Computed values

According to r2SCAN meta-GGA, a neutral missing arsenic atom in cubic Ga8SbAs7 in F-43m, No. 216 (site 24g at 0.0 0.25 0.25, As-rich) has a defect formation energy of 3.37 eV.
At the r2SCAN meta-GGA level, a neutral missing platinum atom in tetragonal NiPd2Pt2 in I4/mmm, No. 139 (Pt-rich) shows a defect formation energy of 1.66 eV.
According to r2SCAN meta-GGA, a neutral missing phosphorus atom in trigonal LiSmCu2P2 in P-3m1, No. 164 (P-rich) has a defect formation energy of 3.30 eV.
According to r2SCAN meta-GGA, a neutral missing tantalum atom in orthorhombic Ta2Pt3S8 in Pbam, No. 55 (Ta-rich) has a defect formation energy of 7.52 eV.
At the r2SCAN meta-GGA level, a neutral missing palladium atom in orthorhombic Pd5Al3 in Pbam, No. 55 (site 4g at 0.1 0.27 0, Pd-rich) shows a defect formation energy of 1.72 eV.
According to r2SCAN meta-GGA, a neutral missing boron atom in Cr4AlB6 MAB phase (site 4j at 0 0.23 0.5, B-rich) has a defect formation energy of 1.56 eV.
According to r2SCAN meta-GGA, a neutral missing zirconium atom in orthorhombic Zr3AlN in Cmcm, No. 63 (site 8f at 0 0.37 0.04, Zr-rich) has a defect formation energy of 3.71 eV.
At the r²SCAN+rVV10 level, a neutral O vacancy in anti-Ruddlesden-Popper Ca4Sb2O in I4/mmm (O-rich) shows a defect formation energy of 6.79 eV.